Simulation summary

At the r2SCAN+rVV10 level, the etch step *Ga + *OH + HBr(g) → *Ga-Br + H2O(g) (HBr turning OH into H2O, with its Br going to Ga) on OH-covered amorphous InGaZnO4 (6.9 nm⁻²) (lateral cell area of 1.16 nm²) (remark: not checked against measurements; one patch of a glass that a learned potential made; the surface is metastable, as it has a lower form) shows an adsorption energy before reaction (negative if bound) of -0.47 eV, a reaction energy (from the separated reactants to the separated products) of -0.91 eV, a reaction energy (from the separated reactants to the adsorbed products, before desorption) of -1.62 eV and a desorption energy of the gaseous product of 0.71 eV.
At the r2SCAN+rVV10 in VASP level, SiF4 adsorbed on clean cubic TaN(100) (distorted) (adsorbed without dissociation, 0.65/nm²) (remark: this method missed its lab check; may be in another magnetic state; partly dissociated, with a bond stretched by over 18%; the thin slab distorts; the surface is metastable, as it has a lower form) shows an adsorption energy (negative if bound) of -2.07 eV.
At the TASK on r2SCAN+rVV10 geometries level, 2H-MoTe2:Nb (P63/mmc, [Nb] = 4.1×10²⁰ cm⁻³, 3.12% of Mo sites) (neutral dopants periodically arranged in the layered bulk, cell fixed to the undoped r2SCAN+rVV10 one, spin-orbit interaction omitted) (remark: not checked against measurements) shows a number of free holes per dopant of 1.
According to harmonic transition-state theory on optB88-vdW//rev-vdW-DF2, the reaction NiCp(NO)* + H* → Ni(NO)* + CpH* on Si-terminated NiSi2(111) (remark: the same calculation in rev-vdW-DF2 missed its lab check on barriers; a much lower path may exist) has a log10 of the forward rate constant in s⁻¹ (200 °C, per site at unit coverages) of -2.2, a log10 of the forward rate constant in s⁻¹ (300 °C, per site at unit coverages) of 0.7, a log10 of the forward rate constant in s⁻¹ (400 °C, per site at unit coverages) of 2.7 and a log10 of the backward rate constant in s⁻¹ (300 °C, per site at unit coverages) of -0.1.
At the r2SCAN-D4//ωB97X-D3(BJ) level, the gas-phase ion-pair formation e⁻ + InMe2(NEtMe) → InMe2⁻ + NEtMe⁺ (rearranged) + e⁻ (remark: not checked against measurements) shows a thermochemical threshold energy at 0 K of 6.60 eV.
At the r2SCAN+rVV10 level, SiF2 adsorbed on hydroxylated m-ZrO2(-111), 4.5 bridging OH nm⁻² (adsorbed without dissociation, 0.75/nm²) (remark: not checked against measurements; a bond of the surface opens) shows an adsorption energy (negative if bound) of -2.27 eV.
At the PBEsol ΔSCF on HSE06 geometries level, an In atom (bonded to 4 O at 2.09 to 2.15 Å and 1 F at 2.10 Å; bonded to the added F; 0.8 Å into the amorphous InGaZnO4 from the interface) at an O vacancy with added 2 F (charge 0; 1.3 Å into the amorphous InGaZnO4 from the interface) in a stack of non-crystalline SiO2 layer over a non-crystalline InGaZnO4 underlayer (remark: atoms' shifts narrowly missed their lab check; one small model of the interface; a final state kept from drawing electrons into an empty level) shows a core-level In 3d binding-energy shift (relative to the mean line inside the amorphous InGaZnO4 without the defect) of 1.20 eV, an initial-state part of the In 3d shift (relative to the mean line inside the amorphous InGaZnO4 without the defect) of 0.99 eV and a final-state (screening) part of the In 3d shift (relative to the mean line inside the amorphous InGaZnO4 without the defect) of 0.21 eV.
At the r2SCAN meta-GGA level, zinc blende Al0.67Sc0.33N with Ca on 2.08% of the cation sites and O on 2.08% of the anion sites (stress-free, one quasi-random Al31Sc16CaN47O cell) (remark: not checked against measurements) shows an energy relative to the wurtzite phase of 113.1 meV per formula unit.
At the ωB97X-D3(BJ) level, gaseous AlH(NHMe) (name: hydrido(methylamido)aluminium) shows a Hirshfeld charge on the Al atom of 0.34 e, a Hirshfeld charge on the lone H on the central Al of -0.15 e, a Hirshfeld charge on the methylamido ligand of -0.18 e, a Hirshfeld spin population on the Al atom of 0.83, a Hirshfeld spin population on the lone H on the central Al of 0.10 and a Hirshfeld spin population on the methylamido ligand of 0.06.
According to r2SCAN meta-GGA, Pca2₁ Hf0.5Zr0.5O2 ((001) film, -1% biaxial strain, Hf16Zr16O64 SQS cell, homogeneous polarization switching via Pbcm with O crossing the cation planes) (remark: the same calculation in r2SCAN+rVV10 missed its lab check; real films switch at far lower fields) has an intrinsic coercive field from the path's steepest slope (forward) of 16.6 MV/cm and an intrinsic coercive field from the path's steepest slope (backward) of 16.7 MV/cm.
According to ωB97M-V//ωB97X-D3(BJ), gaseous 1,3,5-C6H3F3 (name: 1,3,5-trifluorobenzene) has a vertical ionization energy of 9.77 eV and an adiabatic ionization energy of 9.45 eV.
According to ωB97M-V with measured sublimation enthalpies, the reaction Ru(Me-amd)2(CO)2(g) + 4 Zn(C2H5)2(g) → Ru(s) + 4 Zn(g) + 10 C2H4(g) + 4 HCN(g) + 2 CO(g) + 7 H2(g) (Me-amd: N,N'-dimethylacetamidinate) (remark: this method missed its lab check) has a reaction enthalpy at 298 K of 15.17 eV.
At the ωB97M-V without VV10//ωB97X-D3(BJ) level, gaseous CuCl(thf) (name: chloro(tetrahydrofuran)copper) (remark: not checked against measurements) shows a mean static electronic polarizability of 13.3 Å³.
At the harmonic transition-state theory on rev-vdW-DF2 level, CH3CH2OH* → CH2CH2OH* + H* on Ni(111) (remark: this method missed its lab check on barriers) shows a log10 of the forward rate constant in s⁻¹ (200 °C) of 5.1, a log10 of the forward rate constant in s⁻¹ (300 °C) of 6.3, a log10 of the forward rate constant in s⁻¹ (400 °C) of 7.1, a log10 of the backward rate constant in s⁻¹ (300 °C, per site at unit coverages) of 7.6 and a log10 of the reaction probability per collision from the gas (300 °C) of -4.6.
At the rev-vdW-DF2 level, CH2C(CH)CH2* → CH2C(C)CH2* + H* on Mo(111) (remark: not checked against measurements) shows a reaction energy (each species adsorbed separately) of -0.50 eV.
According to transition-state theory on r2SCAN+rVV10, the reaction O-H* + HfCl4 → O-HfCl3* + HCl at a full inhibitor layer of 3-hexyne (bound by hexyne + H* → C6H11*; 2.7 per nm²), less one molecule per cell, on amorphous TiO2 with 4.1×10¹⁴ OH/cm² (1.46 nm² supercell, gas pressure 10 Pa) (remark: not checked against measurements; an unconfirmed saddle; one patch of a glass that a learned potential made; the separated products may be too high; with estimated vibrations) has a log10 of the net rate per site in s⁻¹, ignoring competing reactions (150 °C) of -3.2, a log10 of the net rate per site in s⁻¹, ignoring competing reactions (250 °C) of 0.3 and a log10 of the net rate per site in s⁻¹, ignoring competing reactions (350 °C) of 2.6.
At the r2SCAN+rVV10 level, a free-standing (100) nanosheet of β-Ga2O3 (C2/m) containing 6 layers of cations (indices based on a 12.2 × 3.0 × 5.8 Å unit cell, 2×1 supercell, coverage of 2 H2O per 35 Å² on each side) (remark: not checked against measurements; sensitive to the arrangement of H; the k-mesh can miss a band edge) shows an ionisation energy (face with the higher vacuum level) of 6.43 eV, an ionisation energy (face with the lower vacuum level) of 6.03 eV, an electron affinity (face with the higher vacuum level) of 3.35 eV, an electron affinity (face with the lower vacuum level) of 2.95 eV and a calculated band gap (counting any surface states) of 3.08 eV.
According to RPBE on r2SCAN geometries, Ru on W's site in amorphous W64B20N16 (mean over sites) (remark: not checked against measurements; a learned potential made the glass; sites were chosen for an easy hop of the host's atom) has a binding energy to a neighbouring W vacancy (positive if they attract) of -0.08 eV, a barrier to hop into a neighbouring W vacancy of 0.69 eV and an activation energy of the vacancy hop relative to W's own (barrier difference less binding) of 0.01 eV.
At the r2SCAN+rVV10 level, zinc-blende-type AlN alloyed with Ca and Si at cation fractions of 16.7% and 16.7%, respectively (σ = 0, single SQS configuration, Al32Ca8Si8N48) shows an effective coordination number of Al of 3.8, a mean bond length of Al of 1.897 Å, an effective coordination number of Si of 3.9, a mean bond length of Si of 1.779 Å, an effective coordination number of Ca of 4.0 and a mean bond length of Ca of 2.234 Å.
According to transition-state theory with Eckart tunneling on PBE0-D3(BJ)//ωB97X-D3(BJ), the gas-phase ligand exchange NiCp2 + AlH3 → NiHCp + AlH2Cp (remark: not checked against measurements; in ωB97M-V at 300 °C it's limited by the products' separation, so only an upper bound; overstated, as the saddle lies below the reactants) has a log10 of the rate constant in cm³ molecule⁻¹ s⁻¹ (100 °C, high-pressure limit) of -17.4, a log10 of the rate constant in cm³ molecule⁻¹ s⁻¹ (200 °C, high-pressure limit) of -15.0, a log10 of the rate constant in cm³ molecule⁻¹ s⁻¹ (300 °C, high-pressure limit) of -13.5 and a log10 of the rate constant in cm³ molecule⁻¹ s⁻¹ (400 °C, high-pressure limit) of -12.7.
At the HISS level, a Si dangling bond (backed by two N and one O) with P in place of the Si near the interface of Si4O5N2 on Si(001) (within non-crystalline Si4O5N2, 4.1 Å from interface no. 1) (remark: one site in one model; one charge is only metastable; includes a wider rearrangement of the stack; the same calculation in HSE06 missed its lab check) shows a transition level above valence band of Si (0/-1) of 2.41 eV.
According to r2SCAN+rVV10, a surface Ru atom (bonded to H, 6 Al and 4 Ru, and to 2 C of the adsorbate; 0.2 Å above the adsorbate-free surface's top heavy atom) beside intact adsorbed acetylacetone (enol) on bare RuAl(110) surface (surface concentration Γ = 1.00 nm⁻²) has a longest bond length Ru-C (to the adsorbate) of 2.38 Å.
At the rev-vdW-DF2//r2SCAN+rVV10 level, a neutral Al atom on Ga's site in adsorbate-free GaN(10-10) at an in-plane lattice strain of −3.0% (1.24 nm² slab cell) (remark: r2SCAN+rVV10 missed its lab check) shows a segregation energy from the sixth atomic layer to the top atomic layer (negative if favourable) of 0.40 eV, a segregation energy from the sixth atomic layer to the second atomic layer (negative if favourable) of -0.05 eV, a segregation energy from the sixth atomic layer to the third atomic layer (negative if favourable) of 0.03 eV and a segregation energy from the sixth atomic layer to the fourth atomic layer (negative if favourable) of 0.01 eV.
At the ωB97M-V//ωB97X-D3(BJ) level, gaseous InH3(NHMe2) (name: (dimethylamine)trihydridoindium) (remark: not checked against measurements; the ion is at best metastable; a dipole-bound anion wouldn't show in this basis) shows an adiabatic electron affinity (the anion is in loosely held pieces) of -0.10 eV.
At the rev-vdW-DF2//r2SCAN+rVV10 level, the etch step (*O)2SiF2 + HF(g) + iPrOH(g) → (*O)SiF3 + *OH + CH3(CH(CH3)(OH))(g) (HF breaking the Si-O back bond, with iPrOH as the proton's relay; once the site has reacted with 1 HF) on amorphous SiO2 with a surface OH concentration of 4.1 × 10¹⁴ cm⁻² (at the silicon atom that originally has 1.57 and 1.58 Å Si-F bonds and 1.60 and 1.61 Å Si-O bonds, losing the 1.61 Å bond, 1.45 nm² per cell) (remark: r2SCAN+rVV10 missed its lab check on barriers; one patch of a glass that a learned potential made; one site of one small amorphous model; the surface is metastable, as it has a lower form) shows an activation barrier (from the adsorbed state) of 0.49 eV, a transition-state energy (relative to the separated reactants) of -1.00 eV, a reverse barrier (from the adsorbed products) of 0.27 eV and an overall barrier (largest rise from any state to a later one, desorption included) of 0.89 eV.
At the r2SCAN-D4//ωB97X-D3(BJ) level, the gas-phase dissociation SbH(NHMe)2 → Sb(NHMe)2 + H (remark: not checked against measurements) shows a bond dissociation energy at 0 K of 2.64 eV.
At the HSE06 on r2SCAN geometries level, an O atom (bonded to 3 In and 1 Zn; 3.36 Å from the defect) at an O vacancy holding one H (charge -1; as H on metal; the missing O was bonded to 3 In and 1 Zn; nearest metals Zn at 1.8 Å, In at 1.8 Å, In at 2.2 Å, Zn at 2.9 Å and In at 3.2 Å) in amorphous InZnO_x (In/Zn = 2/1) (remark: such values missed their lab check; a learned potential made the glass; it may ionize in a larger cell; metals trap two of the electrons, and in HSE06 such forms are almost never as stable as charge +1) shows a quadrupole coupling C_Q of ¹⁷O of 3.97 MHz.
According to ωB97M-V//ωB97X-D3(BJ), the gas-phase dissociation FeH(CO)⁺ → Fe(CO)⁺ + H (remark: not checked against measurements) has a dissociation energy at 0 K of 1.93 eV.
According to PBEsol on rescaled r2SCAN geometries, an added oxygen atom in amorphous Ta4N (one cell, most stable site, distances to neighboring Ta atoms 2.02, 2.05, 2.09 and 2.14 Å, without ZPE correction) (remark: not checked against measurements; a most stable site has a host atom moved to another place, and a lower one may have been missed; a learned potential made the glass) has a solution energy at the most stable site (per atom, from triplet O2 gas) of -4.13 eV.
According to RPBE on rescaled rev-vdW-DF2 geometries, Hf in place of one Co atom 4.0 Å below the ferromagnetic Co(0001) surface (remark: the same calculation in rev-vdW-DF2 missed its lab check on pure metals) has a substitution energy (Hf taken from solid Hf, Co returned to ferromagnetic solid Co) of 0.06 eV.
According to r2SCAN-D4//rev-vdW-DF2, the sublimation Ga2(C5H8N3)2(Me)4(s) → Ga2(C5H8N3)2(Me)4(g) (C5H8N3 has SMILES C1CN2CC[N-]C2=N1) (ordered model of a disordered molecular solid, space group P-1, 2 formula units in the primitive cell, assumed isostructural with the aluminum analog) (remark: the same calculation in rev-vdW-DF2 missed its lab check on differences between like compounds) has a static sublimation energy (no vibrations) of 138.2 kJ/mol, a sublimation enthalpy at 298 K (estimated as the static energy minus 2RT) of 133.2 kJ/mol and a D4 dispersion part of the static sublimation energy of 90.6 kJ/mol.
At the DD-PBE0 on HSE06 geometries level, an interstitial Cu atom in zinc-blende Si0.5Ge0.5 [F-43m] (an ordered alloy, charge 0, spin 1/2, about Td symmetry, nucleus: Ge with 4 Si at 2.40 Å, 4.81 Å from the atom with the most spin, mean of 4 alike) (remark: probably depends on the cell's size; the isotropic part lacks core polarization) shows an isotropic ⁷³Ge hyperfine coupling a of -7.33 MHz and an axial ⁷³Ge hyperfine coupling b (A∥ = a + 2b) of -0.08 MHz.